First-principles data

PBEsol run on PtCs₄O₄ in I4/m, nitrogen on the oxygen site (N_O), 1/16 substitution finished: density of states within about 0.4 eV of the Fermi level = 0.709 states/eV per atom
BEEF-vdW run on Cu₅Ag in Cmmm finished: density of states within about 0.4 eV of the Fermi level = 0.286 states/eV per atom
PBEsol run on MoCoP₂ in P6₃/mmc finished: density of states within about 0.4 eV of the Fermi level = 0.399 states/eV per atom
AM05 run on PbPd₂La₂ in P4/mbm, gold on the palladium site (Au_Pd), 1/12 substitution finished: density of states within about 0.4 eV of the Fermi level = 0.608 states/eV per atom
PBEsol run on BaRhCu2 in R3m, neutral Rh vacancy, 32-atom cell (remark: doubtful: the average over energy may be far from the value at the Fermi level itself, and can even change the other way) finished: density of states within about 0.4 eV of the Fermi level = 0.561 states/eV per atom
r2SCAN run on La2Ir3CoSi4 in P-4m2 finished: density of states within about 0.4 eV of the Fermi level = 0.451 states/eV per atom
PBEsol run on Al₂Mg₆Sr in P4/mmm, potassium on the strontium site (K_Sr), 1/4 substitution finished: density of states within about 0.4 eV of the Fermi level = 0.426 states/eV per atom
r2SCAN+SOC run on AlNiPdHf in P3̄m1, neutral aluminum interstitial (Alᵢ), 32-atom simulation cell finished: density of states within about 0.4 eV of the Fermi level = 0.464 states/eV per atom
PBEsol run on Ni3Si in I4/mmm, neutral Ni vacancy (site 3 of 3), 32-atom cell finished: density of states within about 0.4 eV of the Fermi level = 0.895 states/eV per atom
vdW-DF-cx run on HfZrC2 in P-3m1, neutral Zr interstitial, 36-atom cell finished: density of states within about 0.4 eV of the Fermi level = 0.215 states/eV per atom
HISS run on AgPdF₆ in P1̄, chlorine on the fluorine site (Cl_F) (site 1 of 6), 1/36 substitution (remark: doubtful: the average over energy may be far from the value at the Fermi level itself, and can even change the other way) finished: density of states within about 0.4 eV of the Fermi level = 0.333 states/eV per atom
r2SCAN run on Ti3Nb2W2N7 in P3m1 finished: density of states within about 0.4 eV of the Fermi level = 0.359 states/eV per atom
r2SCAN+rVV10 run on PtTa₄ in I4/m finished: density of states within about 0.4 eV of the Fermi level = 0.700 states/eV per atom
HSE06 run on TiPd₃La₂Ge₄ in C222, platinum on the palladium site (Pt_Pd) (5-fold site), 1/9 substitution finished: density of states within about 0.4 eV of the Fermi level = 0.356 states/eV per atom
r2SCAN run on Sc3Ir2Sn in P4/mmm, neutral Ir vacancy, 24-atom cell finished: density of states within about 0.4 eV of the Fermi level = 0.532 states/eV per atom
optB88-vdW run on Zn₂HfMg in Fm3̄m, gold on the zinc site (Au_Zn), 1/16 substitution finished: density of states within about 0.4 eV of the Fermi level = 0.330 states/eV per atom
r2SCAN run on ScAl2Si in I-4m2, neutral Al-on-Si antisite, 36-atom cell finished: density of states within about 0.4 eV of the Fermi level = 0.355 states/eV per atom
WC run on AlNbTiN in P6̄m2 finished: density of states within about 0.4 eV of the Fermi level = 0.452 states/eV per atom
LDA run on CaMoO3 in Pnma finished: density of states within about 0.4 eV of the Fermi level = 0.514 states/eV per atom
HISS run on Mo₆YSe₈ in R3̄, bromine on the selenium site (Br_Se) (next to 3 Mo and 1 Y), 1/16 substitution finished: density of states within about 0.4 eV of the Fermi level = 0.233 states/eV per atom
r2SCAN run on Sc5As4Se in Immm, neutral Sc vacancy (site 2 of 3), 30-atom cell finished: density of states within about 0.4 eV of the Fermi level = 0.132 states/eV per atom
HSE12s run on Ca2Ag4ZnAl3 in P-4m2, Au substituting for Ag (site 3 of 3), 1 in 16 finished: density of states within about 0.4 eV of the Fermi level = 0.442 states/eV per atom
r2SCAN run on NiAs-type CoSb in P6₃/mmc, tin on the antimony site (Sn_Sb), 1/16 substitution finished: density of states within about 0.4 eV of the Fermi level = 0.669 states/eV per atom
HISS run on MgZr3Pt2PdIn2 in Cm finished: density of states within about 0.4 eV of the Fermi level = 0.306 states/eV per atom